First-principles data

Compound & Space group & measured & Theory & Result \\
\hline
SiSe2 & P-3m1 & - & DFT (LDA) & highest zone-centre vibration of the computed cell 467.4 cm⁻¹ \\
Ga$_{4}$AlAs$_{5}$ & #160 & Al0.2Ga0.8As (alloy, F-43m): band gap 1.7 eV (film, host layers of quantum well solar cell) & DD-r2SCANH & calculated band gap 1.58 eV \\